Simulation summary

r²SCAN+rVV10 predicts that the band of the bend of CH bonded to two C and Hf (the 5th highest in wavenumber of 6 such; 2 modes per cell) at the reacting site after the step Si-H* + HfCp(NMe2)3 → Si-Hf(C5H5)(NMe2)2* + HNMe2 on (2×1)-reconstructed Si(100) surface with each dimer atom capped by a single H (in-plane cell area of 1.2 nm²) (remark: the product may have lower forms) has a harmonic wavenumber (intensity-weighted mean) of 906 cm-1.

PBEsol at r²SCAN's lattice predicts that a defect pair of a hydrogen interstitial and titanium on the silicon site (H_{i}–Ti_{Si}) in beta-trisilicon tetranitride in P63/m (charge -1, Cs symmetry, local vibrational mode: the 2nd highest of 8) has a harmonic wavenumber of 1612 cm-1.

rev-vdW-DF2 predicts that the band of the bend of OH bonded to Si (mixed with the Si-O stretch of OH bonded to Si; motion of the slab's own bonds; the 4th highest in wavenumber of 4 such; one mode per cell) at the reacting site before the step O-H* + Hf(NEtMe)4 → O-Hf(NEtMe)3* + HNEtMe on a-SiO2 surface at a coverage of 4.1 OH/nm² (in-plane cell area of 1.5 nm²) (remark: such values missed their lab check in r2SCAN+rVV10; one small patch, and a learned potential made the glass; less sure, as it couples to atoms that were held) has a harmonic wavenumber of 818 cm-1.

rev-vdW-DF2 gives the band of the antisymmetric Mo-C stretch of C bonded to Mo and O (mixed with the skeletal bend at Mo bonded to five C and O; skeletal bend at C bonded to Mo and O; the lower in wavenumber of 2 such; one mode per cell) at the reacting site after the step Mo(CO)6 → Mo(CO)5* + CO on hydroxylated m-HfO2(-111) (2.3 terminal OH and 2.3 μ-OH per nm²) (in-plane cell area of 1.3 nm²) (remark: such values missed their lab check in r2SCAN+rVV10; the product may have lower forms) a harmonic wavenumber of 359 cm-1.

PBEsol at r²SCAN's lattice predicts that Hf on Al's site next to interstitial H in α-Al2O3 in R-3c (charge 0, C3 symmetry, local vibrational mode: the 2nd highest of 2, 2-fold degenerate) has a harmonic wavenumber of 1166 cm-1.